Computed values

Compound; Case; Functional; Remark; ¹⁷O quadrupolar coupling constant C_Q [MHz]
amorphous form of InGaZnO4; "O atom (bonded to 3 Ga; to 1 In and 2 Ga without the defect; 3.19 Å from the defect) at interstitial H (charge -1; as a hydroxyl; nearest metals Zn at 2.4 Å, In at 2.6 Å, In at 2.6 Å, Zn at 2.8 Å and In at 3.2 Å)"; HSE06 on r2SCAN geometries; "such values missed their lab check; a learned potential made the glass; it may ionize in a larger cell; metals trap two of the electrons, and in HSE06 such forms are almost never as stable as charge +1; includes a lasting rearrangement of the glass"; 5.54